Simulation summary

LaAg4Al2 (space group I4/mmm), (100) surface, 3.5 Å film / r2SCAN+SOC / E_vac − EF 4.25 eV
Zr2GaB (space group R-3m) / HSE / calculated band-gap energy 0.00 eV
cubic AuNiSb (space group F-43m, cubic), (110) surface plane, film 10.6 angstroms in thickness / r2SCAN+rVV10 / E_vac − EF 4.93 eV
AgCuNiSn (space group P21/m), (010) surface, 8.6 Å film / MACE-MPA-0 (machine-learned potential) / surface formation energy 0.83 J m-2
InGa4Al2As7 (space group R3m), neutral Ga vacancy (site 3 of 4), 42-atom cell / MS-PBEl (remark: doubtful) / net spin magnetisation per cell 0.250 μ_B / maximum atom-resolved spin moment 0.044 μ_B
trigonal Hf5TaC4N2 (space group P-3m1, trigonal), Vac(Hf)⁰ (site 3 of 3), periodic cell with 36 atoms / GGA-PBEsol / density of states N(E) averaged over approximately EF ± 0.4 eV 0.202 states/eV per atom
trigonal Cs2PbCl6 (space group P-3m1, trigonal), (10-10) surface plane, film 6.3 angstroms in thickness / N12 / surface formation energy 0.05 J m-2
RuRh2Ga3 (space group P4/mmm), (110) surface, 8.5 Å film / r2SCAN+D3(BJ) / calculated band-gap energy 0.00 eV
monoclinic NbTeI3 (space group P2/c, monoclinic) / r2SCAN+D3(BJ) / atomic volume 35.8 Å^3/atom
tetragonal UWN4 (space group P4/mmm, tetragonal) / HSE / atomic volume 10.7 Å^3/atom
HfSn2S6 (space group P-31m), sheet, 2 layers / HISS / conduction band minimum below the vacuum level 5.58 eV
tetragonal Ta4NbMo5 (space group P4/mmm, tetragonal), (110) surface plane, film 6.8 angstroms in thickness / HSE / calculated band-gap energy 0.00 eV
trigonal Ca3PtGa3Sn2 (space group P31m, trigonal), Sn(Ga)⁰, periodic cell with 27 atoms / r2SCAN+SOC / density of states N(E) averaged over approximately EF ± 0.4 eV 0.261 states/eV per atom
rhombohedral RhPd3As8 (space group R-3, rhombohedral) / r²SCAN / atomic volume 18.1 Å^3/atom
tetragonal CaIr2SiGe (space group I4mm, tetragonal), Vac(Ir)⁰, periodic cell with 25 atoms / MS1 / density of states N(E) averaged over approximately EF ± 0.4 eV 0.328 states/eV per atom
tetragonal Mg2Ag2In (space group P4/mbm, tetragonal), (100) surface plane, film 3.8 angstroms in thickness / HSE (remark: doubtful: it includes the strain energy of another functional's geometry) / surface formation energy 0.80 J m-2
trigonal YGaN2 (space group P3m1, trigonal) / rVV10 (remark: doubtful: it includes the strain energy of another functional's geometry) / formation energy from the elements -0.89 eV/atom
tetragonal TaMn5Al4 (space group P4/mmm, tetragonal) / r²SCAN / maximum atom-resolved spin moment 3.204 μ_B
orthorhombic Ba2Se3 (space group Cmc2_1, orthorhombic), Vac(Ba)⁰, 30-atom cell, Se-rich growth conditions / r²SCAN / E_form 0.30 eV
orthorhombic CuBiS2 (space group Fdd2, orthorhombic), (010) surface plane, film 9.7 angstroms in thickness / HSEsol (remark: doubtful: the cells may differ in a second way, such as a distortion that only some of them made, so their differences needn't come from the stated change) / calculated band-gap energy 1.72 eV [measured: bulk CuBiS2 (Pnma): band gap 1.65 eV]
hexagonal Sr3PdAl3Ge2 (space group P-62m, hexagonal) / HSE / Debye temperature ΘD from the average sound velocity 326.0 K
rhombohedral CaCuZnAl (space group R3m, rhombohedral), (11-20) surface plane, film 4.2 angstroms in thickness / r²SCAN / avg. NN distance rNN 2.578 Å / film thickness t from the outermost nuclear positions 2.234 Å / shortest interatomic distance d_min 2.437 Å
tetragonal Ca2CuFeO3S (space group P4/nmm, tetragonal), (100) surface plane, film 5.6 angstroms in thickness / SevenNet-l3i5 (machine-learned potential) / surface formation energy 0.71 J m-2
monoclinic Ca6MgGa (space group C2/m, monoclinic), Al(Ga), sublattice concentration 1/4 / HSE / density of states N(E) averaged over approximately EF ± 0.4 eV 0.635 states/eV per atom
BaMoW2Se3 (space group P21/m) / TPSS / calculated band-gap energy 0.00 eV
cubic Fr2ScAgCl6 (space group Fm-3m, cubic) / GGA-PBEsol / bulk modulus B 32 GPa
anti-NiAs-type NbN, In(Nb), sublattice concentration 1/18 / mBEEF (remark: doubtful: it includes the strain energy of another functional's geometry) / substitution energy E_sub 4.89 eV
monoclinic FeCoPd4Ni5 (space group Cm, monoclinic) / HSE (remark: doubtful: the cells may be in different spin or electronic states, so their differences needn't come from the stated change) / formation energy from the elements -0.24 eV/atom
trigonal Mo2Al (space group P-3m1, trigonal), (10-11) surface plane, film 4.4 angstroms in thickness / r2SCAN+SOC / E_vac − EF 3.85 eV
triclinic RaI4 (space group P-1, triclinic), (100) surface plane, film 17.4 angstroms in thickness / HISS / conduction band minimum below the vacuum level 3.80 eV
monoclinic GaAlSb2 (space group Cm, monoclinic) / GGA-PBEsol / a-axis length 7.515 Å / b lattice parameter 4.347 Å / cell parameter along the c axis 14.40 Å / theoretical density 4.880 g/cm³ / avg. NN distance rNN 2.654 Å / average bond length from Sb to its 4 closest atoms 2.659 Å
tetragonal Ba3MgAg2 (space group P4/mmm, tetragonal), Cu(Ag), sublattice concentration 1/8 / PET-MAD-S 1.6 (machine-learned potential) / substitution energy E_sub 0.79 eV